delafossite FeAgO2 [R-3m], neutral vacant oxygen site (Va_{O}), oxygen chemical potential at its upper limit
functional: r2SCAN+U
formation enthalpy: 3.93 eV